DFT results

crystal; symmetry; theory; atomic volume [A^3/atom]
Cl6Li2Sn; P-31m; r²SCANh; 21.4